formula  space group  system  functional  remark  conduction-band effective mass [m_0]
Mo₃S₃SeTe₂  Cm  2D sheet, number of layers: 1  rVV10  doubtful  0.73
Ag₂SiSTe₂  Cmc2₁  -  r²SCAN  -  0.17
Pd₂Rb₃CsH₈  P-4  -  r²SCAN  -  0.99
InAg₂BSe₄  I-4  -  LDA  -  0.07
ordered Sn₀.₅Ge₀.₅Se  P2₁/c  -  r2SCAN+rVV10  -  0.30
ZnCaBaN₂  I4mm  -  r²SCAN  doubtful  0.58
Ag₃Na₉Sb₄O₁₆  P2  -  HISS  -  0.40
MoWSeTe₃  Pmn2₁  2D sheet, number of layers: 1  r2SCAN+rVV10  -  0.45
UB₂O₆  C2/c  2D sheet, number of layers: 1  HSE12s  doubtful  7.06
PbGeI4  C2/m  sheet, 4 layers  LDA  -  0.22
Ga₂InTeSe₂  Cm  -  r2SCAN+D3(BJ)  -  0.13
CsHgBrI2  P21/m  -  r²SCAN  -  0.55
LaSbO₄  I4₁/a  -  r²SCAN  -  0.48
MnTiO₄  P2/c  -  LDA  not the ground state  0.82
SnAt₂  P6₃mc  -  rVV10  -  0.17
ZnAg₂SiS₄  Pmn2₁  -  GGA-PBEsol  -  0.19
MgLiCsS₂  I-4m2  -  SCAN+rVV10  -  0.46
Zn₂Cd₂S₃Se  Cm  -  r²SCAN  -  0.16
ordered Cd₀.₇₅Zn₀.₂₅Te  Pmc2₁  -  r²SCAN  -  0.10
HfTl₂Se₃  P2₁/m  2D sheet, 2-layer slab  rVV10  doubtful  0.53
Cs2AgAs  Cmcm  -  GGA-PBEsol  doubtful  0.37
V₂CdCaO₇  C2  -  MVS  -  2.22
SrPtTeO6  P312  -  r2SCAN+rVV10  -  2.56
CuSe₂Cl  P2₁/c  2D sheet, 3-layer slab  r2SCAN+D3(BJ)  -  1.01
Mg₆STeSe₄  C2/m  -  GLLB-SC  doubtful  0.33
Li₂KCs₃Sb₂  Pm  -  GGA-PBEsol  -  0.19
Ag₃K₃As₂  R-3m  -  GGA-PBEsol  -  0.25
GaAl₄InSe₅S  Cm  -  r2SCAN+D3(BJ)  doubtful  0.43
Sb2SeTe2  C2/m  sheet, 2 layers  rev-vdW-DF2  doubtful: the gap is so narrow that the bands may be inverted  0.10
Bi₃Cs₃S₃Te₂Se  Cm  -  GGA-PBEsol  -  0.17
ordered GaSe₀.₅S₀.₅  P2/m  -  LDA  -  0.16
AgLiSO₄  I-4  -  WC  -  0.80